With r²SCAN+rVV10, we obtain for CuSe4Tl (P212121) (temperature: 300) a phonon thermal conductivity along the c axis at 300 K from r2SCAN Boltzmann transport calculations of 0.24 W/mK.